Computed values

TiAl6(100) surface in C2/m, film thickness 14.2 Å; DFT-LDA; electron work function: 4.04 eV
MgY2S3(11-20) surface in P-3m1, film thickness 7.6 Å; DFT-LDA; near-Fermi-level density of states (DOS, window half-width ≈ 0.2 eV): 0.470 states/eV per atom